## HfIrSb (P4/nmm, #129)
r²SCAN+SOC results
remark: doubtful
density of states within about 0.4 eV of the Fermi level: 0.287 states/eV per atom

## Y2Au2ZnHg2 (P-1), P-1 order with 25% unlike pairs
r2SCAN meta-GGA results
remark: doubtful: a label or description may not fit the structure that was computed
density of states within about 0.4 eV of the Fermi level: 0.479 states/eV per atom
energy relative to the Cm order: 14.95 meV/atom

## Zr2MnIr2CuAl2 (Fmm2, #42), +1.5% isotropic strain within the (100) plane
r2SCAN meta-GGA results
density of states within about 0.4 eV of the Fermi level: 0.391 states/eV per atom
energy relative to the unstrained cell: 6.604 meV/atom
mean in-plane stress, positive in tension: 4.596 GPa

## Nb11W (Immm, #71)
r2SCAN meta-GGA results
density of states within about 0.4 eV of the Fermi level: 1.273 states/eV per atom

## CsV2S2O (P4/mmm, #123)
DFT (PBEsol) results
density of states within about 0.4 eV of the Fermi level: 0.349 states/eV per atom
shear modulus (Hill average): 45.79 GPa
Young's modulus (Hill average): 111.4 GPa
largest spin moment on one atom: 1.325 μB
Poisson's ratio (Hill average): 0.216
longitudinal speed of sound in a polycrystal: 5.200 km/s

## Fe6PtPd (Cm, #8)
r2SCAN meta-GGA results
remark: doubtful: it relaxed to a cell whose proportions differ from the given one's by over 8%
density of states within about 0.4 eV of the Fermi level: 0.695 states/eV per atom
spin polarisation near the Fermi level: -63.25 %
largest spin moment on one atom: 3.108 μB

## Zr8Fe3Pt (C222, #21), [001], [010] shear strain component = +3.6%
HSE06 hybrid DFT results
density of states within about 0.4 eV of the Fermi level: 0.621 states/eV per atom

## MnRhCoAl (F-43m, #216)
HSE06 hybrid DFT results
density of states within about 0.4 eV of the Fermi level: 0.413 states/eV per atom
spin polarisation near the Fermi level: -44.36 %
largest spin moment on one atom: 3.847 μB

## CaCu2O3 (Pmmn), +1.5% uniaxial strain along [100]
SG4 results
density of states within about 0.4 eV of the Fermi level: 0.290 states/eV per atom
energy relative to the unstrained cell: 1.150 meV/atom
uniaxial stress, positive in tension: 2.166 GPa

## ZrRuFeSn (P4/nmm, #129)
BLYP results
density of states within about 0.4 eV of the Fermi level: 0.356 states/eV per atom

## Ta4V6GeSi (P-3m1, #164)
r2SCAN meta-GGA results
density of states within about 0.4 eV of the Fermi level: 1.028 states/eV per atom

## Mg2TaO3 (C2/m, #12)
DFT (PBEsol) results
remark: doubtful: it relaxed to a cell whose proportions differ from the given one's by over 8%
density of states within about 0.4 eV of the Fermi level: 0.314 states/eV per atom

## CdSn2S3 (Cmmm, #65)
rev-vdW-DF2 results
density of states within about 0.4 eV of the Fermi level: 0.147 states/eV per atom
energy relative to the I4/mmm order: 8.320 meV/atom

## PbSi4C (P3m1, #156)
rev-vdW-DF2 results
density of states within about 0.4 eV of the Fermi level: 0.197 states/eV per atom

## Pt2NiCu9 (Cmmm, #65), +4.5% isotropic strain within the (001) plane
r2SCAN meta-GGA results
density of states within about 0.4 eV of the Fermi level: 0.495 states/eV per atom
energy relative to the unstrained cell: 14.03 meV/atom
mean in-plane stress, positive in tension: 3.635 GPa

## Ba3Nb2TiO9 (P-3m1, #164), at 10 gigapascals
vdW-DF-cx results
density of states within about 0.4 eV of the Fermi level: 0.217 states/eV per atom